{"formula": "hexagonal Rh3FeCu2O7", "sg": "P63/mmc, No. 194", "xc": "r2SCAN+U", "shear modulus [GPa]": 55, "Young's modulus [GPa]": 150}
{"formula": "PtZnSi", "sg": "F-43m", "xc": "r2SCAN", "density [g/cm³]": 9.80, "energy above competing phases [meV/atom]": 59, "cohesive energy [eV/atom]": 4.40, "states at Fermi level [per eV per atom]": 0.37}
{"formula": "orthorhombic IrRu2O5", "sg": "Pmn21, No. 31", "xc": "r2SCAN", "formation energy [eV/atom]": -0.9}
{"formula": "triclinic NbBiSe4", "sg": "P-1, No. 2", "xc": "r2SCAN+rVV10", "volume [Å³/atom]": 27}
{"formula": "triclinic PdAg3YO4", "sg": "P1, No. 1", "xc": "r2SCAN", "volume [Å³/atom]": 16}
{"formula": "trigonal HSi2O3F3", "sg": "P3, No. 143", "xc": "r2SCAN", "density [g/cm³]": 2.57, "energy above competing phases [meV/atom]": 74, "cohesive energy [eV/atom]": 5.32}
{"formula": "hexagonal ReBaO3", "sg": "P63/mmc, No. 194", "case": "(21-30)-oriented surface", "xc": "r2SCAN", "surface energy [J/m2]": 1.3}
{"formula": "triclinic TaY2Te5", "sg": "P-1, No. 2", "xc": "the learned potential PET-MAD, at its own relaxed structure and not DFT's", "volume in a learned potential, at its own relaxed structure [Å³ per atom]": 33.42, "formation energy in a learned potential, at its own relaxed structures [eV per atom]": -1.145, "energy above rivals in a learned potential, at its own relaxed structures [meV per atom]": 92}
{"formula": "tetragonal Rh3Fe2Nb", "sg": "P4mm, No. 99", "xc": "r2SCAN", "formation energy [eV/atom]": -0.3}
{"formula": "monoclinic Ca10Cs5Br2Cl2F21", "sg": "C2/m, No. 12", "xc": "r2SCAN", "formation energy [eV/atom]": -3.7}
{"formula": "LiNi2IrO6", "sg": "R3", "xc": "r2SCAN", "bulk modulus [GPa]": 147}
{"formula": "hexagonal SnTi2", "sg": "P63/mmc, No. 194", "case": "(0001)-oriented surface", "xc": "r2SCAN", "surface energy [J/m2]": 1.6}
{"formula": "monoclinic Ga5InN4", "sg": "Cm, No. 8", "xc": "r2SCAN", "formation energy [eV/atom]": -0.5}
{"formula": "orthorhombic Ga2Os2Th2La", "sg": "Immm, No. 71", "xc": "r2SCAN", "formation energy [eV/atom]": -0.5}
{"formula": "hexagonal Rh6CrMo", "sg": "P-6m2, No. 187", "case": "(0001)-oriented surface", "xc": "r2SCAN+rVV10", "surface energy [J/m2]": 2.8}
{"formula": "monoclinic MnGeSi2N5", "sg": "P21/c, No. 14", "xc": "r2SCAN", "largest atomic moment [μB]": 3.07, "magnetisation [T]": 0.00, "lead of parallel spins over the best other order [meV per magnetic atom]": -254.3}